Calculated properties

formula & space group & case & method & result \\
\hline
MnCdC$_{2}$O$_{6}$ & R-3 & in the unit cell of MnFeC$_{2}$O$_{6}$ & PBEsol & magnetic moment per atom 0.50 μB/atom \\
Ca2SbVO6 & I4/m & - & LDA & density of electronic states g(E) within roughly 0.2 eV on either side of the Fermi level 0.487 states/eV per atom; spin polarisation in the vicinity of the Fermi level 98.44 %; largest single-site spin moment (m$_{max}$) 1.928 Bohr magnetons \\
KBiRu$_{2}$O$_{6}$ & Imm2 & -4.5% axial strain in the [001] direction & vdW-DF-C09 & calculated band-gap energy 0.00 eV \\
NbPtSi$_{2}$ & P4/mmm & - & PET-OMat-S (machine-learned potential) & isotropic shear modulus μ (Hill approximation) 35.59 GPa; E$_{VRH}$ 100.2 GPa; maximum zone-centre phonon frequency ω$_{max}$ of the modelled cell 346.9 cm^-1; polycrystalline Poisson's ratio ν (Hill average) 0.408; aggregate compressional wave velocity V$_{P}$ 4.871 km/s; polycrystalline shear wave velocity 1.922 km/s \\